First-principles data

FeNiB (space group Ima2), +2.4% biaxial strain in the (001) plane | WC | total magnetic moment per atom 0.70 μB per atom
3R-CuInO2, -1% biaxial strain in the (10-10) plane | PBEsol | CBM effective mass 0.51 mₑ
Y3CH5 (space group P-62m) | AM05 | mean atomic volume 12.4 Å³/atom
Sm2YCdZn4 (space group R-3m) | LDA | mean atomic volume 20.4 Å³/atom
Ge8Si7C (space group Cm), at 4 GPa | PBE | mean atomic volume 19.6 Å³/atom
Sr3ZrSn2O9 (space group Pmm2) | PBEsol | CBM effective mass 0.28 mₑ
zircon ThGeO4, -3% uniaxial strain along [100], other dimensions held | HSE06 | calculated Eg^dir 6.012 eV
Pt2AgZn (space group Pmmm) | optB88-vdW | K0 159 GPa